Computed values

GGA-PBEsol predicts that La2RuGe [Amm2] has a density of 7.754 g/cm³, a lattice constant b of 4.541 Å and a mean distance from the Ru site to its 9 nearest neighbours of 3.014 Å.
In experiments on unstrained NiO (rhombohedral, R-3m), the ordered moment is 2 μB (for Ni, neutron diffraction). GGA-PBEsol predicts that NiO [#166] ([11-20] axis strained by -2.25%, remaining dimensions unchanged) has a highest zone-centre vibration of the computed cell of 444.7 cm⁻¹, a largest spin moment on one atom of 1.289 μB, an energy relative to the unstrained cell of 4.653 meV/atom and a uniaxial stress, positive in tension of -7.742 GPa.
DFT-LDA gives LaSc3N4 [#215] a theoretical band gap of 2.01 eV.
optB86b-vdW+U predicts that ErPtBi [F-43m] (+2% biaxial strain in the (001) plane) has a density of states within about 0.2 eV of the Fermi level of 1.068 states/eV per atom, a mean Fermi velocity of 0.375 10⁵ m/s, a spin polarisation near the Fermi level of -93.66 % and a largest spin moment on one atom of 2.993 μB.